Calculated properties

Calculations on Cl<sub>2</sub> adsorbed on hydroxylated hexagonal La<sub>2</sub>O<sub>3</sub>(0001) with 10.0 OH per nm² (intact molecule, surface coverage 0.83 nm^-2) with RPBE-D3//r2SCAN+rVV10 (remark: not checked against measurements; one of several forms of this termination; the surface is metastable, as it has a lower form; at best metastable, as a reacted form is lower in r2SCAN+rVV10; a bond of the surface opens) yield a binding energy to the surface (negative if bound) of -0.84 eV.
With RPBE//rev-vdW-DF2, we obtain for CCH2OH adsorbed on Co(0001) (remark: the same calculation in rev-vdW-DF2 missed its lab check) a reaction energy to form it from the gases CH<sub>4</sub>, H<sub>2</sub>O and H<sub>2</sub> of 3.23 eV.
Calculations on an O vacancy with added N (charge -1; 5.3 Å into the amorphous Al2O3 from the interface; nearest its centre are N at 0.0 Å, Al at 1.8 Å and Al at 1.9 Å) in a stack of amorphous In<sub>3</sub>GaZn<sub>2</sub>O<sub>8</sub> with an amorphous Al<sub>2</sub>O<sub>3</sub> overlayer with PBEsol on HSE06 geometries (remark: atoms' shifts narrowly missed their lab check; one small model of the interface) yield an initial-state shift in the 1s binding energy of one oxygen atom caused by the defect centered 2.7 Å away of -0.63 eV, an initial-state shift in the 1s binding energy of one oxygen atom caused by the defect centered 2.8 Å away of -0.36 eV, a defect-induced O 1s XPS binding energy shift in the initial-state approximation for the one atom of the lower-valued of 2 types located 2.9 Å from the center of the defect of -0.55 eV, an initial-state O 1s BE shift due to the defect for the atom with the higher of 2 distinct values 2.9 Å from its center of -0.43 eV, a defect-induced O 1s XPS binding energy shift in the initial-state approximation for the one atom of the lower-valued of 2 types located 3.0 Å from the center of the defect of -0.33 eV and an initial-state O 1s BE shift due to the defect for the atom with the higher of 2 distinct values 3.0 Å from its center of -0.13 eV.
With HSE06 + one-dimensional multiphonon theory, we obtain for a substitutional Rh impurity at the Zr site in baddeleyite (ZrO<sub>2</sub>) (net magnetization 0 μB (q = -1), 1 μB (q = -2)) (remark: one charge is never the lowest (negative U); such values missed their lab check badly, and real capture can be far faster) a σ<sub>n</sub>(T = 300 K) for direct multiphonon capture of an electron at a defect of charge -1 of 6.6e-17 cm², a σ<sub>n</sub>(T = 150 K) for direct multiphonon capture of an electron at a defect of charge -1 of 1.9e-17 cm², a σ<sub>n</sub>(T = 450 K) for direct multiphonon capture of an electron at a defect of charge -1 of 1e-16 cm², an electron trapping coefficient at 300 K via direct multiphonon emission, trap charge state -1 prior to capture of 4.4e-10 cm³/s and a thermal activation energy of σ<sub>n</sub> near 300 K, electron capture at q = -1 of 0.04 eV.